Formula	Symmetry	Case	Method	Result
SnGe₅S₃Te₃	P1	Ga dopant on a Ge site (site 3 of 5), 1 of 10 replaced	DFT (PBEsol)	lattice constant a 4.115 Å; lattice constant b 6.906 Å; lattice constant c 10.71 Å; mean distance from the doped site to its nearest neighbour 2.630 Å; change in volume per atom -1.003 %
Be₂ZnTe₃	Cc	-	r2SCAN meta-GGA	lattice constant a 7.106 Å; lattice constant b 12.33 Å; lattice constant c 7.098 Å